Computed values

ZnTcF6 (R-3, No. 148); hybrid DFT (HSE06); computed VBM–CBM gap: 4.19 eV
K2WCl4F2 (C2/m, No. 12); hybrid DFT (HSE06); computed VBM–CBM gap: 1.74 eV